Crystal  System  Theory  Remark  Mean reaction energy of the molecules added between 3.2 and 3.8 per nm² [eV]
bare ruthenium(0001)  inhibitor layer of trimethylamine (bound by NMe3 → C3H8N* + ½ H2), in-plane cell area 1.57 nm²  RPBE//r2SCAN+rVV10  r2SCAN+rVV10 missed its lab check on layers' densities and losses; its electronic state is in doubt  2.16